Compound; Symmetry; System; Method; Result
trigonal Te; P3121, trigonal; +0.75% biaxial strain in the (0001) plane; PBEsol+D3; lowest optical phonon at the zone centre (negative if imaginary) 69.50 cm⁻¹
SnSi3; Fmm2, orthorhombic; +3.6% shear strain between [100] and [001]; PET-MAD-S 1.6 (machine-learned potential); lowest optical phonon at the zone centre (negative if imaginary) 112.0 cm⁻¹
Mg7Se2Te5; R3m, rhombohedral; -; PET-OMat-S (machine-learned potential); lowest optical phonon at the zone centre (negative if imaginary) 19.88 cm⁻¹
CuBS2; R3m, rhombohedral; -; PET-OMat-S (machine-learned potential); lowest optical phonon at the zone centre (negative if imaginary) 115.3 cm⁻¹
Nb5Ta3N8; Imm2, orthorhombic; -; PET-OMAD-S (machine-learned potential); lowest optical phonon at the zone centre (negative if imaginary) 106.0 cm⁻¹
Sr2KAsI2; P-6m2, hexagonal; on the lattice of RbSr2AsI2; DFT-PBEsol; lowest optical phonon at the zone centre (negative if imaginary) 40.22 cm⁻¹
Mo2TaNb; Fm-3m, cubic; on the lattice of NbWMo2; DFT-PBEsol; lowest optical phonon at the zone centre (negative if imaginary) 198.8 cm⁻¹
Sc2LuLaO6; I-42m, tetragonal; -; SevenNet-0 (machine-learned potential); lowest optical phonon at the zone centre (negative if imaginary) -222.8 cm⁻¹
cubic perovskite SnCsF3; -; -; DFT-PBEsol; lowest optical phonon at the zone centre (negative if imaginary) -180.1 cm⁻¹
Li4NH; I41/a, tetragonal; -; DFT (r2SCAN); "lowest optical phonon at the zone centre (negative if imaginary) 172.7 cm⁻¹; mean electronic relative permittivity 4.598; long-wavelength refractive index (mean over directions) 2.144; birefringence (extraordinary less ordinary index) -0.134"
Cd2CaAs2; P-3m1, trigonal; -; DFT-PBEsol; lowest optical phonon at the zone centre (negative if imaginary) 63.82 cm⁻¹
1T-NiTe2; P-3m1; +1.5% biaxial strain in the (10-10) plane, other dimensions held; DFT (LDA); lowest optical phonon at the zone centre (negative if imaginary) 83.23 cm⁻¹